Simulation summary

Crystal, Case, Functional, Magnetic moment per atom [μB/atom], experimental value
FeB-type MnB, uniaxial strain ∥ [010]: +1.5%, optPBE-vdW, 0.87, unstrained MnB (Pnma): saturation moment per atom 0.96 μB (0 K)